DFT results

At the PET-OMAD-S (machine-learned potential) level, Cu2HgSiS2TeSe (space group P1) shows a lowest Γ-point phonon frequency excluding acoustic modes (imaginary reported as negative) of 35.56 cm^-1. According to SevenNet-l3i5 (machine-learned potential), HfZrGe2O8 (space group P-42m) has a lowest Γ-point phonon frequency excluding acoustic modes (imaginary reported as negative) of -263.4 cm^-1.